First-principles data

the gas-phase dissociative ionization e⁻ + Mo(NtBu)2(NH2) → Mo(NtBu)2⁺ + NH2 + 2 e⁻ was studied in B2GP-PLYP-D3(BJ)//ωB97X-D3(BJ) (remark: not checked against measurements; spin-contaminated), where its thermodynamic threshold energy at 0 K equals 10.61 eV.
Within PBE0-D3(BJ)//ωB97X-D3(BJ), dissociative electron ionisation of an isolated Co(CO)₃(NO) molecule into Co(CO)₃⁺, neutral NO and 2 outgoing electrons (remark: not checked against measurements) is found to have a thermodynamic threshold energy at 0 K of 9.04 eV.
the gas-phase dissociative ionization e⁻ + CF3CF=CHF → CF3CCHF⁺ (rearranged) + F + 2 e⁻ (parent molecule: (Z)-1,2,3,3,3-pentafluoropropene) was studied in r2SCAN-D4//ωB97X-D3(BJ), where its thermodynamic threshold energy at 0 K equals 12.74 eV.
Within r2SCAN-D4//ωB97X-D3(BJ), the gas-phase dissociative ionization e⁻ + AlCl3(NMe3) → AlCl2(NMe3) + Cl⁺ + 2 e⁻ (remark: not checked against measurements) is found to have a thermodynamic threshold energy at 0 K of 18.32 eV.
Within B2GP-PLYP-D3(BJ)//ωB97X-D3(BJ), the gas-phase dissociative ionization e⁻ + MoMeF3 → MoF3⁺ + CH3 + 2 e⁻ (remark: not checked against measurements) is found to have a thermodynamic threshold energy at 0 K of 11.76 eV.
Within r2SCAN-D4//ωB97X-D3(BJ), the gas-phase dissociative electron attachment e⁻ + RhCl(PF3) → RhCl + PF3⁻ (remark: not checked against measurements; a ground state's spin is unsure) is found to have a thermodynamic threshold energy at 0 K of 2.32 eV.
Within r2SCAN-D4//ωB97X-D3(BJ), the reaction SiHBr₂I(g) + e⁻ → SiHBr₂⁺(g) + I(g) + 2e⁻ (remark: not checked against measurements) is found to have a thermodynamic threshold energy at 0 K of 10.70 eV.
Within r2SCAN-D4//ωB97X-D3(BJ), the gas-phase dissociative electron attachment e⁻ + Ru(EtCp)Et(CO)2 → Ru(EtCp)(CO)2⁻ + C2H5 (remark: not checked against measurements) is found to have a thermodynamic threshold energy at 0 K of 0.20 eV.
the gas-phase dissociative electron attachment e⁻ + MgH(tBu) → Mg(tBu)⁻ + H was studied in r2SCAN-D4//ωB97X-D3(BJ) (remark: not checked against measurements), where its thermodynamic threshold energy at 0 K equals 1.82 eV.
the gas-phase dissociative ionization e⁻ + MoCp(allyl)(CO)2 → MoCp(allyl)(CO)⁺ + CO + 2 e⁻ was studied in r2SCAN-D4//ωB97X-D3(BJ) (remark: not checked against measurements), where its thermodynamic threshold energy at 0 K equals 8.61 eV.
Within CCSD(T)//ωB97X-D3(BJ), the gas-phase dissociative electron attachment e⁻ + AsCl2(NHMe) → AsCl2⁻ + NHMe (remark: not checked against measurements; a ground state's spin is unsure) is found to have a thermodynamic threshold energy at 0 K of 1.05 eV.
the gas-phase reaction e + ReO(NH₂) → Re(NH₂) + O⁺ + 2e was studied in PBE0-D3(BJ)//ωB97X-D3(BJ) (remark: not checked against measurements), where its thermodynamic threshold energy at 0 K equals 20.56 eV.
the gas-phase dissociative electron attachment e⁻ + B(iPr)Cl2 → B(iPr)Cl + Cl⁻ was studied in r2SCAN-D4//ωB97X-D3(BJ) (remark: not checked against measurements), where its thermodynamic threshold energy at 0 K equals 1.52 eV.
the gas-phase dissociative electron attachment e⁻ + SiHClBrI → SiClBrI⁻ + H was studied in ωB97M-V//ωB97X-D3(BJ) (remark: not checked against measurements), where its thermodynamic threshold energy at 0 K equals 0.51 eV.
Within PBE0-D3(BJ)//ωB97X-D3(BJ), loss of a neutral Os atom on electron ionization of gaseous Os(OH) to leave OH⁺ and 2 free electrons (remark: not checked against measurements; includes a large, rough spin-orbit shift) is found to have a thermodynamic threshold energy at 0 K of 16.67 eV.
Within PBE0-D3(BJ)//ωB97X-D3(BJ), the gas-phase dissociative electron attachment e⁻ + SiH3(CH2Ph) → SiH3⁻ + CH2Ph (remark: not checked against measurements) is found to have a thermodynamic threshold energy at 0 K of 1.73 eV.
Within r2SCAN-D4//ωB97X-D3(BJ), the gas-phase dissociative ionization e⁻ + MgH(OMe) → MgH + OCH3⁺ (rearranged) + 2 e⁻ (remark: not checked against measurements) is found to have a thermodynamic threshold energy at 0 K of 11.31 eV.
the gas-phase reaction e + SiHClI → SiHCl + I⁺ + 2e was studied in PBE0-D3(BJ)//ωB97X-D3(BJ) (remark: not checked against measurements), where its thermodynamic threshold energy at 0 K equals 12.51 eV.
the gas-phase dissociative electron attachment e⁻ + GaH2(NHtBu) → GaH2 + NHtBu⁻ was studied in ωB97M-V//ωB97X-D3(BJ) (remark: not checked against measurements), where its thermodynamic threshold energy at 0 K equals 2.97 eV.
Within PBE0-D3(BJ)//ωB97X-D3(BJ), the gas-phase dissociative ionization e⁻ + SiH(NH2) → SiH + NH2⁺ + 2 e⁻ (remark: not checked against measurements) is found to have a thermodynamic threshold energy at 0 K of 15.50 eV.
Within r2SCAN-D4//ωB97X-D3(BJ), the gas-phase dissociative ionization e⁻ + Se(NMe2)2 → Se(NMe2)⁺ + NMe2 + 2 e⁻ (remark: not checked against measurements) is found to have a thermodynamic threshold energy at 0 K of 9.31 eV.
Within r2SCAN-D4//ωB97X-D3(BJ), the reaction SnClI(g) + e⁻ → SnI⁺(g) + Cl(g) + 2e⁻ (remark: not checked against measurements) is found to have a thermodynamic threshold energy at 0 K of 10.92 eV.
dissociative electron capture by gaseous SiClI₂ to give SiI₂ + Cl⁻ was studied in ωB97M-V//ωB97X-D3(BJ) (remark: not checked against measurements), where its thermodynamic threshold energy at 0 K equals -0.71 eV.
the electron-impact fragmentation of C₆HF₅ gas into the cation C₆F₅⁺ and the atomic anion H⁻ (parent molecule: pentafluorobenzene) was studied in B2GP-PLYP-D3(BJ)//ωB97X-D3(BJ) (remark: not checked against measurements; a ground state's spin is unsure), where its thermodynamic threshold energy at 0 K equals 14.25 eV.
Within PBE0-D3(BJ)//ωB97X-D3(BJ), the gas-phase dissociative ionization e⁻ + PH2(NMe2) → PH(NMe2) + H⁺ + 2 e⁻ (remark: not checked against measurements) is found to have a thermodynamic threshold energy at 0 K of 16.62 eV.
the gas-phase dissociative ionization e⁻ + GaMe2(AsH3) → GaMe2 + AsH3⁺ + 2 e⁻ was studied in CCSD(T)//ωB97X-D3(BJ) (remark: not checked against measurements), where its thermodynamic threshold energy at 0 K equals 9.90 eV.
the gas-phase dissociative electron attachment e⁻ + BH2Me → BH2⁻ + CH3 was studied in PBE0-D3(BJ)//ωB97X-D3(BJ) (remark: not checked against measurements; a ground state's spin is unsure), where its thermodynamic threshold energy at 0 K equals 4.02 eV.
the gas-phase dissociative ionization e⁻ + ZnMe(OH) → ZnMe + OH⁺ + 2 e⁻ was studied in ωB97M-V//ωB97X-D3(BJ) (remark: not checked against measurements), where its thermodynamic threshold energy at 0 K equals 17.34 eV.
the gas-phase dissociative electron attachment e⁻ + GaCl2(SMe) → GaCl2⁻ + SMe was studied in PBE0-D3(BJ)//ωB97X-D3(BJ) (remark: not checked against measurements), where its thermodynamic threshold energy at 0 K equals 0.22 eV.
the gas-phase dissociative ionization e⁻ + GaH3(NMe3) → GaH2(NMe3)⁺ + H + 2 e⁻ was studied in ωB97M-V//ωB97X-D3(BJ) (remark: not checked against measurements), where its thermodynamic threshold energy at 0 K equals 8.85 eV.
the gas-phase dissociative ionization e⁻ + SnCl2(NCMe) → SnCl2 + MeCN⁺ + 2 e⁻ (NCMe: acetonitrile) was studied in r2SCAN-D4//ωB97X-D3(BJ) (remark: not checked against measurements), where its thermodynamic threshold energy at 0 K equals 12.31 eV.
the electron-impact fragmentation of HOCl gas into the cation ClO⁺ and the atomic anion H⁻ was studied in r2SCAN-D4//ωB97X-D3(BJ) (remark: not checked against measurements), where its thermodynamic threshold energy at 0 K equals 13.75 eV.